Simulation summary

At the transition-state theory on optB88-vdW//r2SCAN+rVV10 (no better than guessing on published processes) level, the initial uptake of tetrakis(dimethylamido)hafnium after the inhibitor (dimethylamino)trimethylsilane (100 Pa; a layer with a one-molecule gap in each cell wherever it stays) on pristine W(110) compared to a-InGaZnO4 with a surface OH density of 6.9 per nm² (precursor gas at 10 Pa) (remark: r2SCAN+rVV10 missed its lab check on sticking probabilities; first steps on ideal surfaces, not a film's selectivity; one patch of a glass that a learned potential made; the slab has a lower form; this approach missed its lab check on selectivity; uptake on InGaZnO4 may be too low; uptake on W(110) may be too high) shows a log10 of the uptake rate ratio of W(110) to InGaZnO4 at 150 °C of 12.8, a log10 of the uptake rate ratio of W(110) to InGaZnO4 at 250 °C of 12.3 and a log10 of the uptake rate ratio of W(110) to InGaZnO4 at 350 °C of 12.0.